Sc4Ir3In (P4/mmm) was studied in DFT-r2SCAN, where its electrons per atom (filled shells, In 5p) equals 2.6 and its band centre from the Fermi level (filled shells, In 5p) equals -2.84 eV. Rb2NiHCl6 (C2/m) was studied in r²SCAN+U+rVV10, where its electrons per atom (filled shells, Cl 3p) equals 5.5 and its band centre from the valence band top (filled shells, Cl 3p) equals -1.38 eV.